Within HSE, AuPdSc<sub>2</sub> (space group P4/mmm) (remark: doubtful: it includes the strain energy of another functional's geometry) is found to have an energy of formation of -0.95 eV per atom.